Simulation summary

K₃BiCl₆ (P2₁/c) was studied in r²SCAN+rVV10, where its electron effective mass equals 3.00 m_0.
FeCr₂V₃(PO₄)₆ (P1) was studied in r²SCAN+U, where its electron effective mass equals 13.00 m_0.
Within r2SCAN, SrTiSiO5 (C2/c) is found to have an electron effective mass of 2.20 m_0.
Within r2SCAN, KNdP₄O₁₂ (P2₁) is found to have an electron effective mass of 0.59 m_0.